DFT results

Calculations on calcium ferrite-type strontium indate with r²SCAN+rVV10 yield an energy separation to the next conduction band at the CBM of 1.95 eV, a minimum splitting between the top two valence bands near the VBM of 0.00 eV, a lowest hole effective mass in any crystal direction of 2.67 m₀, a highest hole effective mass in any crystal direction of 8.74 m₀, a depth of the highest opposite-spin valence state below the valence band maximum of 0.00 eV and a separation ΔE between the top valence band and the next lower band at the hole band edge of 0.04 eV. With Boltzmann equation in r²SCAN, with S's mass set to 127.6, we obtain for Cu₂CdSiTe₂S₂ (C2, monoclinic) (temperature: 300, mass of: S, mass: 127.6) an average lattice thermal conductivity at 300 K (BTE, r2SCAN) with the atomic mass of one element changed of 3.38 W/(m K), a maximum directional κ_L at 300 K from the r2SCAN phonon Boltzmann transport equation with one element's mass modified of 3.73 W/(m K), a κ_lat along the lowest-conductivity axis (T = 300 K, BTE, r²SCAN, mass of one atomic species changed) of 2.93 W/(m K), a κ_lat anisotropy ratio (max/min) at 300 K from the r2SCAN phonon BTE with mass substitution on a single element of 1.27, a κ_lat (avg., isotopically pure, 300 K, r2SCAN-BTE, mass of one element modified) of 3.41 W/(m K) and a mean phonon Γ/ω at 300 K (r2SCAN BTE, atomic mass of one species altered) of 2.09 %.